Calculated properties

At the HSE06 hybrid DFT level, Hf on Al's site next to a vacancy of O in alpha-Al2O3 in R-3c (in its lowest form at each charge) (remark: not checked against measurements) shows a transition level above valence band (+1/0) of 5.47 eV, a pressure coefficient of the transition level's height above the valence band (+1/0) of 7 meV/GPa and a pressure coefficient of the transition level's depth below the conduction band (+1/0) of 44 meV/GPa. At the HISS level, interstitial N in monoclinic ZrO2 in P21/c (net spin 0 μB at charge +3 and 1 μB at charge +2) (remark: this method missed its lab check) shows a transition level above valence band (+3/+2) of 1.54 eV and a transition level below conduction band (+3/+2) of 4.60 eV. At the r2SCAN meta-GGA level, the (V_N + Mn_Ga) complex in wurtzite GaN in No. 186 (net spin 3 μB at charge +2 and 4 μB at charge +1) (remark: this method missed its lab check) shows a transition level above valence band (+2/+1) of 0.17 eV and a transition level below conduction band (+2/+1) of 2.20 eV. According to HSE06 hybrid DFT, the (N_i + Ge_Si) complex in diamond cubic Si (net spin 1 μB at charge 0 and 0 μB at charge -1, in a metastable form at charge 0) has a transition level above valence band (0/-1) of 0.35 eV and a transition level below conduction band (0/-1) of 0.79 eV. At the HSE06 hybrid DFT level, O interstitial in amorphous InGaZnO4 (cooling rate 270 K/ps) (at a site where it rests at charge 0 as a peroxide ion, with O bonded to Ga at 1.84 Å, Zn at 2.01 Å, and O bonded to In at 2.13 Å) (remark: a learned potential made the glass; not checked against measurements, and a related check on crystals missed; one site in one model) shows a transition level above valence band (0/-2) of 1.20 eV. According to HSE06 hybrid DFT, interstitial Mn in BN in F-43m (remark: a lower state may be missing; less sure for a partly filled d or f shell; a charge may not be stable; the host's gap may be too narrow; this method missed its lab check) has a transition level above valence band (+1/0) of 4.77 eV, a transition level below conduction band (+1/0) of 1.02 eV, a transition level above valence band (0/-1) of 4.99 eV and a transition level below conduction band (0/-1) of 0.80 eV. At the dielectric-dependent range-separated hybrid r²SCAN level, V_Te–C_Te vacancy–substitution complex, coplanar, in isolated monolayer 2H-MoTe2 (remark: such values missed their lab check) shows a transition level above valence band (+1/0) of 0.20 eV, a transition level below conduction band (+1/0) of 1.70 eV, a transition level relative to the vacuum level (+1/0) of -5.20 eV, a transition level above valence band (0/-1) of 1.14 eV, a transition level below conduction band (0/-1) of 0.76 eV and a transition level relative to the vacuum level (0/-1) of -4.26 eV. At the DD-PBE0 on r²SCAN geometries level, an interstitial Zr atom in amorphous hydrogenated silicon carbonitride, a-SiCN:H, containing 39 at.% H (mean over cells' lowest sites) (remark: not checked against measurements; the glass is a bond-switching model) shows a transition level above valence band (+3/+2) of 0.75 eV, a transition level above valence band (+2/+1) of 1.85 eV and a transition level above valence band (+1/0) of 2.46 eV. At the r2SCAN meta-GGA level, Sc on Hf's site next to interstitial H in HfO2 in Pca21 (in its lowest form at each charge) (remark: not checked against measurements) shows a transition level above valence band (0/-2) of 3.46 eV, a pressure coefficient of the transition level's height above the valence band (0/-2) of 9 meV/GPa and a pressure coefficient of the transition level's depth below the conduction band (0/-2) of 2 meV/GPa. According to G₀W₀@r²SCAN + r²SCAN relaxation energies, Pd_i in ordered Hf0.5Zr0.5O2 in No. 2 (an ordered alloy) (remark: a lower state may be missing; less sure for a partly filled d or f shell; a charge may not be stable; the host's gap may be too narrow; not converged with the cell's size; not checked against measurements) has a transition level above valence band (+2/+1) of 2.94 eV and a transition level above valence band (+1/0) of 3.11 eV. At the PBEsol on r²SCAN geometries level, an extra Ni atom in hydrogenated amorphous carbon (a-C:H) with 36% H (mean over cells' lowest sites) (remark: not checked against measurements; the glass is a bond-switching model; charge or spin leaves the guest in some cells; an electronic state is unsure; inside a band) shows a transition level above valence band (+2/+1) of -1.31 eV. At the HSE06 hybrid DFT level, F_Se in ordered Mg0.125Zn0.875Se in No. 216 (an ordered alloy, on the 16e site with 3 Zn + 1 Mg neighbours at a mean 2.47 Å) (remark: the host's gap may be too narrow; this method missed its lab check) shows a transition level above valence band (+1/-1) of 2.18 eV and a transition level below conduction band (+1/-1) of 0.32 eV. According to DD-RSH-CAM, Mn_Mg in rutile MgF2 in No. 136 (remark: less sure for a partly filled d or f shell; a charge may not be stable; the host's gap may be too wide; this method missed its lab check) has a transition level above valence band (+2/+1) of 3.26 eV and a transition level below conduction band (+2/+1) of 10.95 eV. According to DD-RSH-CAM + a hydrogenic model with r²SCAN's band mass, interstitial K in In4AsP3 in P-43m (an ordered alloy) (remark: a lower state may be missing; this method missed its lab check) has a transition level above valence band (+1/0) of 1.18 eV and a transition level below conduction band (+1/0) of 0.00 eV. According to DD-RSH-CAM + a hydrogenic model with r²SCAN's band mass, B_i in Bi3SbTe6 in No. 166 (an ordered alloy) (remark: a lower state may be missing; spin-orbit coupling matters here, and is left out; this method missed its lab check) has a transition level above valence band (+1/0) of 0.56 eV and a transition level below conduction band (+1/0) of 0.00 eV. At the DD-RSH-CAM level, N_i in ordered AlSb0.125As0.875 in No. 216 (an ordered alloy) (remark: a lower state may be missing; a charge may not be stable; this method missed its lab check) shows a transition level above valence band (0/-1) of 1.24 eV, a transition level below conduction band (0/-1) of 0.54 eV, a transition level above valence band (-1/-2) of 1.24 eV, a transition level below conduction band (-1/-2) of 0.54 eV, a transition level above valence band (-2/-3) of 1.28 eV and a transition level below conduction band (-2/-3) of 0.50 eV. At the HISS level, Co_Ga in β-Ga2O3 (on the Ga site with 6 O neighbours at a mean 2.00 Å, net spin 0 μB at charge 0 and 1 μB at charge -1, in a metastable form at charge -1) (remark: the spin is unsure; a lower electronic state was found; this method missed its lab check) shows a transition level above valence band (0/-1) of 3.56 eV and a transition level below conduction band (0/-1) of 1.83 eV. According to r2SCAN meta-GGA, N_O in sinoite (Si2N2O) (net spin 2 μB at charge +1 and 1 μB at charge 0, in a metastable form at charge 0) (remark: one charge would lose its carrier to a band; this method missed its lab check) has a transition level above valence band (+1/0) of -0.11 eV and a transition level below conduction band (+1/0) of 5.74 eV. According to r2SCAN meta-GGA, the (O_C + Mg_Si) complex in 4H-SiC (in its lowest form at each charge) (remark: not checked against measurements) has a transition level above valence band (0/-1) of 2.49 eV, a pressure coefficient of the transition level's height above the valence band (0/-1) of 19 meV/GPa and a pressure coefficient of the transition level's depth below the conduction band (0/-1) of -16 meV/GPa. According to rev-vdW-DF2, Si atom adsorbed on the surface of a freestanding 1T-SnS2 monolayer (remark: depends on the cell's size; at one charge the adatom has sunk in, nearly as a split interstitial; the same atoms are lower as another defect; such values missed their lab check) has a transition level above valence band (0/-1) of 2.19 eV, a transition level below conduction band (0/-1) of -0.71 eV and a transition level relative to the vacuum level (0/-1) of -4.75 eV. At the HSE06 + a hydrogenic model with r²SCAN's band mass level, Ca_Bi in rhombohedral Bi2Te3 in No. 166 (remark: spin-orbit coupling matters here, and is left out; this method missed its lab check) shows a transition level above valence band (0/-1) of 0.00 eV and a transition level below conduction band (0/-1) of 0.86 eV. At the DD-RSH-CAM level, F on Te's site in zinc-blende CdTe in F-43m (remark: spin-orbit coupling matters here, and is left out; this method missed its lab check) shows a transition level above valence band (+1/-1) of 1.51 eV and a transition level below conduction band (+1/-1) of 0.45 eV. According to HSE06 hybrid DFT, the adjacent Nb_W–F_Se complex in free-standing monolayer 2H-WSe2 (remark: such values missed their lab check) has a transition level above valence band (0/-1) of 1.82 eV, a transition level below conduction band (0/-1) of 0.25 eV and a transition level relative to the vacuum level (0/-1) of -3.65 eV. According to HISS, Pt_In in ZB InP (net spin 3 μB at charge 0 and 2 μB at charge -1) (remark: the spin is unsure; this method missed its lab check) has a transition level above valence band (0/-1) of 0.95 eV and a transition level below conduction band (0/-1) of 0.78 eV. At the DD-RSH-CAM level, Pt_Ge in rutile GeO2 (remark: spin-orbit coupling matters here, and is left out; less sure for a partly filled d or f shell; the host's gap may be too wide) shows a transition level above valence band (+1/0) of 1.06 eV and a transition level below conduction band (+1/0) of 4.13 eV.